## ThCu2Si2 (P4/nmm, #129)
r2SCAN meta-GGA results
DOS within ~0.2 eV of E_F: 0.248 states/eV per atom

## platinum (Fm-3m, #225), (110) slab, 12.5 Å thick layer
GGA-PBE results
DOS within ~0.2 eV of E_F: 1.787 states/eV per atom

## alpha-silver(II) fluoride (Pbca, #61), ultrathin sheet, 2L
rev-vdW-DF2 results
DOS within ~0.2 eV of E_F: 0.560 states/eV per atom

## Li3Cd (Fm-3m, #225), (110) slab, 9.3 Å thick layer
PBE+D3 results
DOS within ~0.2 eV of E_F: 0.539 states/eV per atom

## Ca, (110) film, about 10 Å thick
PW91 results
DOS within ~0.2 eV of E_F: 1.383 states/eV per atom

## PtCu (R-3m, #166), (10-11) slab, 6.9 Å thick layer
GGA-PBE results
DOS within ~0.2 eV of E_F: 0.823 states/eV per atom

## LaTiAl4 (P6/mmm), (11-20) surface, 6.7 Å film
GGA-PBE results
DOS within ~0.2 eV of E_F: 0.667 states/eV per atom

## 3R-niobium disulfide (R3m, #160), ultrathin sheet, 4L
r2SCAN+rVV10 results
DOS within ~0.2 eV of E_F: 0.904 states/eV per atom

## Ni3Fe (Pmmn, #59), (100) slab, 8.0 Å thick layer
r2SCAN meta-GGA results
DOS within ~0.2 eV of E_F: 0.794 states/eV per atom
spin polarization near E_F: -66.37 %
maximum local spin moment: 3.156 μB

## AuIn4 (C2/m, #12)
GGA-PBEsol results
DOS within ~0.2 eV of E_F: 0.394 states/eV per atom

## Cu2HfP2 (P-3m1, #164), (0001) slab, 6.1 Å thick layer
RPBE results
DOS within ~0.2 eV of E_F: 0.187 states/eV per atom

## Bi, (0001) film, about 8 Å thick
WC results
DOS within ~0.2 eV of E_F: 0.124 states/eV per atom

## ScTiN2 (Pmmn), (010) surface, 6.6 Å film
GGA-PBE results
DOS within ~0.2 eV of E_F: 0.323 states/eV per atom

## AgCuNiSn (F-43m, #216), (110) slab, 4.4 Å thick layer
GGA-PBE results
DOS within ~0.2 eV of E_F: 0.627 states/eV per atom

## NbWMoSi6 (Fmm2)
GGA-PBEsol results
DOS within ~0.2 eV of E_F: 0.289 states/eV per atom

## vanadium dioxide, film with its surfaces parallel to the (100) planes, around 9 Å in thickness
GGA-PBE results
DOS within ~0.2 eV of E_F: 0.406 states/eV per atom
spin polarization near E_F: 97.94 %
maximum local spin moment: 1.001 μB